Calculated properties

YAg4Sn3Te8 (01-12) surface [R-3m, rhombohedral] by r²SCAN → surface energy γ 0.31 J/m²
Ti5IrO12 [I41md, tetragonal] by r2SCAN+U → magnetization M 0.00 μB per atom
Li16Zn8Al16Se39 [P1, triclinic] by r2SCAN+rVV10 → compression modulus 43 GPa
GeSi64 [P-43m, cubic] by r²SCAN → volume 20.0 A^3/atom
ScTi8O6 [P-3m1] by r²SCAN → volume 11.4 A^3/atom
LiPt2 [P-3m1, trigonal] by r2SCAN+D4 → density 15.43 g cm⁻³, energy relative to competing phases 143 meV atom⁻¹, total density of states (TDOS) at EF 0.44 per eV per atom
Ir2HfIn (110) surface [I4/mmm, tetragonal] by r²SCAN → work function φ 4.12 eV
CrB-type niobium monoboride (001) surface by r²SCAN → surface energy γ 3.32 J/m²
aluminium molybdate [R-3c, rhombohedral] by r²SCAN → electronic contribution to the dielectric constant from r2SCAN 2.90
TiTaV2O9I (001) surface [P4/n, tetragonal] by r2SCAN+rVV10 → surface energy γ 0.24 J/m²
dibarium trisilicate [P21, monoclinic] by r²SCAN → ΔHf -3.20 eV/atom; vs experiment: Ba2Si3O8 (P21/c): formation enthalpy = -1002.5 kcal/mol (298 K)
jacobsite (Mn ferrite) by r2SCAN+U → ΔHf -1.83 eV/atom; vs experiment: formation enthalpy = -1.8194 eV/atom (cubic, 298 K)